{"formula": "Cd3Zn5Te8", "sg": "P1", "case": "As_Te center (site 7 of 8), on 1 of 16 sublattice sites", "xc": "r²SCAN", "substitution energy [eV]": 1.33}